Computed values

DFT-LDA predicts that the ordered Hg0.5Zn0.5Te (110) surface (I-42d) (t_film = 11.1 Å) has a computed band-gap energy of 0.99 eV.

PBEsol+D3(BJ) predicts that Cd2SnGePSb3 (P1) (remark: doubtful: it includes the strain energy of another functional's geometry) has a ΔH_mix relative to Cd2Sn2PSb3 (C2) and Cd2Ge2PSb3 (C2) of 2.980 meV per atom.

DFT-LDA gives a neutral Ti-on-Cu antisite in TiCo4Cu (F-43m) (24-atom cell) a near-Fermi-level density of states (DOS, window half-width ≈ 0.4 eV) of 1.374 states/eV per atom, an electron spin polarization in an energy window around EF of -37.23 %, a M_tot per cell of 11.26 μB and a largest local magnetic moment (spin contribution) of 0.841 μB.

DFT (PBEsol) predicts that Sb substituting for Al in B2 RuAl (Pm-3m) (25% Sb) has a near-Fermi-level density of states (DOS, window half-width ≈ 0.4 eV) of 0.473 states/eV per atom.

hybrid DFT (HSE06) gives the Mn2IrSi (110) surface (F-43m) (t_film = 6.1 Å) (remark: doubtful) a work function of 4.65 eV.

DFT (PBEsol) gives TaIr17Al54 (R3m) a near-Fermi-level density of states (DOS, window half-width ≈ 0.4 eV) of 0.220 states/eV per atom.

MGGAC gives nitrogen-site phosphorus in Ta2CN (P-3m1) (1 of 8 replaced) a near-Fermi-level density of states (DOS, window half-width ≈ 0.4 eV) of 0.401 states/eV per atom.

hybrid DFT (HSE06) predicts that SrGa2B2O7 (R32) has a unit-cell parameter a of 4.939 angstrom and a cell length c of 25.02 angstrom.

rMS-RPBEl predicts that a neutral Pt vacancy (site 2 of 3) in ZrSnPt3Se10 (P3m1) (45-atom cell) has a near-Fermi-level density of states (DOS, window half-width ≈ 0.4 eV) of 0.298 states/eV per atom.

vdW-DF2 gives the Si4CGe3 (11-20) surface (P3m1) (t_film = 5.5 Å) (remark: doubtful: it includes the strain energy of another functional's geometry) a surface formation energy of 0.56 J/m².

DFT (PBEsol) predicts that the (010) surface of V2HfMoO8 (Cmm2) (10.0 Å film) has a near-Fermi-level density of states (DOS, window half-width ≈ 0.2 eV) of 0.503 states/eV per atom, an electron spin polarization in an energy window around EF of 72.99 % and a largest local magnetic moment (spin contribution) of 1.289 μB.

PET-OMat-S (machine-learned potential) predicts that Mn8V3FeAl4 (Pm-3m) has a formation enthalpy of -0.30 eV per atom.